DFT results

Crystal & Space group & Functional & Result & experimental value \\
\hline
MgSO$_{4}$ & I$\bar{4}$ & HSE06+BSE & binding energy of the lowest direct exciton 1.941 eV; refractive index at 589 nm with excitons 1.472 & MgSO4 (phase not stated): refractive index = 1.56 (293 K) \\
MgHfAgZn & F-43m & DFT (r2SCAN) & density of states within about 0.2 eV of the Fermi level 0.375 states/eV per atom; mean Fermi velocity 6.853 10⁵ m/s; Drude plasma energy (mean over directions) 5.311 eV; resistivity times mean free path, ρλ (mean over directions) 12.72 10⁻¹⁶ Ω m² & - \\
VCr3 & Immm & hybrid DFT (HSE06) & density of states within about 0.2 eV of the Fermi level 0.389 states/eV per atom; mean Fermi velocity 6.851 10⁵ m/s; shear modulus (Hill average) 110.4 GPa; Young's modulus (Hill average) 292.0 GPa; Poisson's ratio (Hill average) 0.323; longitudinal speed of sound in a polycrystal 7.513 km/s & - \\
La$_{3}$Si$_{2}$N$_{3}$O$_{4}$ & I$\bar{4}$m2 & DFT (r2SCAN) & calculated band gap 1.44 eV & - \\
Ga2Al2AsBi3 & P3m1 & DFT (r2SCAN) & calculated band gap 0.00 eV & - \\
ScAsO$_{3}$ & R3m & DFT (LDA) & calculated band gap 3.99 eV & - \\
CoHfP & P$\bar{6}$m2 & HISS+SOC & lowest optical phonon at the zone centre (negative if imaginary) 98.50 cm⁻¹ & - \\
Zn$_{2}$TiHf & Fm$\bar{3}$m & hybrid DFT (HSE06) & energy of formation -0.17 eV/atom & - \\
Ge$_{3}$Si & P$\bar{4}$m2 & M06-SX & calculated smallest direct gap 1.199 eV & - \\
In$_{3}$AlPAs$_{3}$ & Cm & AM05 & calculated band gap 0.00 eV & - \\
Sn2SSe2Te & P3m1 & rVV10 & elastic constant C33 35.53 GPa; elastic constant C44 10.36 GPa; Poisson's ratio (Hill average) 0.328 & - \\
MgNiO2 & P4/mmm & MACE-MPA-0 (machine-learned potential) & lowest optical phonon at the zone centre (negative if imaginary) 196.3 cm⁻¹ & - \\
MgGaNO & Pca21 & DFT (PBEsol) & static permittivity 8.4 & - \\
Al$_{4}$Pt$_{2}$Rh & R$\bar{3}$m & AM05 & volume 15.0 Å³/atom & - \\
GaInIr$_{2}$Ca$_{4}$N$_{2}$ & I4/mmm & hybrid DFT (HSE06) & density of states within about 0.4 eV of the Fermi level 0.385 states/eV per atom; highest zone-centre vibration of the computed cell 828.7 cm⁻¹ & - \\
Ba$_{2}$N$_{2}$H & C2/c & DFT (PBEsol) & lowest optical phonon at the zone centre (negative if imaginary) 65.10 cm⁻¹ & - \\